With LDA, we obtain for a substitutional Sn impurity at the Al site (Sn$_{\mathrm{Al}}$) in L21 Co$_2$FeAl (1/8 substitution) a net spin moment of the cell of 39.77 μB and a largest spin moment on one atom of 2.663 μB.

Calculations on W$_6$Nb$_3$Mo$_3$Pt$_4$ [#42] with r2SCAN (remark: doubtful: it includes the strain energy of another functional's geometry) yield an energy of mixing from W3Mo3Pt2 and W3Nb3Pt2 in the P-4m2 structure of -1.334 meV/atom.

Calculations on the Fr$_2$NbBr$_6$ (110) surface [#225] (thickness t = 11.4 Å) with HISS yield a density of states within about 0.2 eV of the Fermi level of 0.591 states/eV per atom.

Calculations on a neutral missing Pd atom (v$_{\mathrm{Pd}}$) in Sc$_2$PtPd [#123] (32-atom supercell, referenced to the pure elements) with MACE-MPA-0 (machine-learned potential) yield a formation energy of 1.9 eV.

Calculations on L21 HoAu$_2$In with PBEsol yield a magnetic moment of 0.9 μB/atom.

With r2SCAN, we obtain for Rh$_3$Cu$_4$ [#139] a lattice constant a of 2.683 Å, a lattice constant c of 24.40 Å, a density of 10.65 g/cm³, a mean distance to the nearest neighbour of 2.541 Å and a shortest distance between two atoms of 2.486 Å.

Calculations on the Ti$_2$FeCoSb$_2$ (110) surface [#122] (thickness t = 4.1 Å) with GAM (remark: doubtful) yield a work function of 3.8 eV.

Calculations on SrCuAs [#129] with r2SCAN yield a lattice constant a of 4.348 Å, a lattice constant c of 6.968 Å, a density of 5.700 g/cm³, a mean distance to the nearest neighbour of 2.763 Å and a mean distance from As to its 4 nearest neighbours of 2.604 Å.

Experiment gives bulk FeB (Pnma) a band gap of 0 eV (a metal, no gap). With HSE06, we obtain for a (100) slab of FeB (iron monoboride) [#63] (thickness t = 8.5 Å) a calculated band gap of 0.0 eV.

With r2SCAN, we obtain for the Hf$_2$NiZnN (101) surface [#129] (thickness t = 13.0 Å) a mean distance to the nearest neighbour of 2.291 Å, a distance between the film's outermost nuclei of 12.91 Å and a shortest distance between two atoms of 2.047 Å.

With PET-OMat-S (machine-learned potential), we obtain for the Zr$_2$NiCu (001) surface [#11] (thickness t = 5.9 Å) a surface energy of 1.8 J/m2.

Calculations on a neutral missing Zn atom (v$_{\mathrm{Zn}}$) (next to 2 Se and 2 Te) in Zn$_4$Se$_3$Te [#38] (32-atom supercell, referenced to the pure elements) with r²SCAN+D3(BJ) yield a formation energy of 2.8 eV.